DFT results

- samarium(0001) [P6_3/mmc] on a germanium telluride (11-20) [R3m] substrate: r²SCAN+rVV10 (remark: this method failed a lab check: work of separation) work of separation 3.67 J/m²
- lanthanum fluoride selenide (10-10) [P6_3/mmc] on a silicon(110) [Fd-3m] substrate: r²SCAN+rVV10 work of separation 0.74 J/m², shortest distance across 1.67 Å, interface dipole -1.42 eV
- R-3m CdCN2(01-12) on P-3m1 Ge2Sb2Te5(0001): r²SCAN+rVV10 work of separation 0.41 J/m², shortest distance across 3.12 Å, interface dipole 0.20 eV
- P4/mmm SrNb4O6(001) on Im-3m Ta(100): r²SCAN+rVV10 work of separation 2.26 J/m², shortest distance across 2.15 Å, contact potential -0.96 eV
- C2/m GaTe(20-1) on Fdd2 Ba3P4(110): r²SCAN+rVV10 work of separation 0.31 J/m², shortest distance across 3.52 Å, interface dipole 0.63 eV
- diplatinum silicide (101) [I4/mmm] on a cadmium fluoride (110) [Fm-3m] substrate: r²SCAN+rVV10 (remark: this method failed a lab check: work of separation) work of separation 0.89 J/m²
- Pm-3m TlCl(110) on R-3c Ga2O3(01-12): r²SCAN+rVV10 work of separation 0.61 J/m², shortest distance across 2.40 Å, interface dipole -0.55 eV
- YCu5(10-10) [P6/mmm] on a magnesium silicon nitride (120) [Pna2_1] substrate: r²SCAN+rVV10 (remark: this method failed a lab check: work of separation) work of separation 3.05 J/m²
- PtSn(10-11) [P6_3/mmc] on a germanium selenide (100) [Pnma] substrate: r²SCAN+rVV10 (remark: this method failed a lab check: work of separation) work of separation 1.25 J/m²
- boron nitride (0001) [P6_3/mmc] on a hafnium triselenide (001) [P2_1/m] substrate: r²SCAN+rVV10 work of separation 0.32 J/m², shortest distance across 3.47 Å, interface dipole -0.14 eV
- germanium(110) [Fd-3m] on an InGaP2(100) [P-4m2] [zincblende (110)] substrate, coincidence cell 3: r²SCAN+rVV10 work of separation 1.55 J/m², shortest distance across 2.36 Å, interface dipole -0.08 eV
- ScAl3C3(0001) [P6_3/mmc] on a tantalum pentoxide (100) [C2/c] substrate: r²SCAN+rVV10 work of separation 1.47 J/m², shortest distance across 2.08 Å, interface dipole -1.97 eV
- gallium oxide (01-12) [R-3c] on a lanthanum chromite (110) [Pnma] substrate: r²SCAN+rVV10 work of separation 2.08 J/m², shortest distance across 1.87 Å, interface dipole 1.05 eV
- C2/m Sr2Ru3O10(110) on Fm-3m NaI(100): r²SCAN+rVV10 (remark: this method failed a lab check: work of separation) work of separation 0.46 J/m²
- titanium nitride (001) deposited on Zr-terminated orthorhombic perovskite-structured strontium zirconate (010): r²SCAN+rVV10 (remark: this method failed a lab check: a work of adhesion's change between two substrates) work of separation 2.43 J/m², work of adhesion (at most twice the metal's surface energy) 2.43 J/m²
- palladium(001) deposited on ζ-Fe2N-structured dimolybdenum carbide (111): r²SCAN+rVV10 work of separation 4.04 J/m², work of adhesion (at most twice the metal's surface energy) 4.04 J/m², contact angle 22 degrees, spacing 1.39 Å
- C2/m SrBi2O4(100) on I-42d ZnSnAs2(110): r²SCAN+rVV10 work of separation 0.72 J/m², shortest distance across 2.02 Å, interface dipole -2.14 eV
- P42/mnm MoO2(100) on Fd-3m Ge(100): r²SCAN+rVV10 (remark: this method failed a lab check: work of separation) work of separation 1.28 J/m²
- nickel(001) deposited on rock salt-structured zirconium nitride (110): r²SCAN+rVV10 work of separation 3.65 J/m², work of adhesion (at most twice the metal's surface energy) 3.65 J/m², contact angle 75 degrees, spacing 1.98 Å
- trinickel phosphide (110) [I-4] on a titanium nitride (100) [Fm-3m] substrate: r²SCAN+rVV10 work of separation 2.46 J/m², shortest distance across 1.96 Å, contact potential 2.05 eV
- scandium monoselenide (100) [Fm-3m] on a bismuth oxyiodide (001) [P4/nmm] substrate: r²SCAN+rVV10 (remark: this method failed a lab check: work of separation) work of separation 0.77 J/m²
- P4/nmm WO3(001) on R-3m Sb2Te3(0001): r²SCAN+rVV10 work of separation 0.26 J/m², shortest distance across 3.02 Å, interface dipole 1.43 eV
- iron(110) [Im-3m] on a LaOS(111) [Cmce] substrate: r²SCAN+rVV10 (remark: this method failed a lab check: work of separation) work of separation 1.64 J/m²
- P4/mmm FePt(101) on P63/mmc MoS2(0001): r²SCAN+rVV10 (remark: this method failed a lab check: work of separation) work of separation 1.22 J/m²